Calculated properties

Calculations on an O vacancy with added 2 F near the interface of amorphous Al2O3 on bixbyite In2O3(001) (1.9 Å into the amorphous Al2O3 from interface 1) with HSE06 hybrid DFT (remark: one site in one model; includes a wider rearrangement of the stack; a lower structure may be missing; not checked against measurements) yield a binding energy (positive if bound) relative to 2 separate atoms of interstitial F 5.2 Å into the amorphous Al2O3 (Fermi level at the VBM of bixbyite In2O3) of -1.52 eV, a binding energy (positive if bound) relative to 2 separate atoms of interstitial F 5.2 Å into the amorphous Al2O3 (Fermi level at mid-gap of bixbyite In2O3) of 1.19 eV and a binding energy (positive if bound) relative to 2 separate atoms of interstitial F 5.2 Å into the amorphous Al2O3 (Fermi level at the CBM of bixbyite In2O3) of 1.19 eV.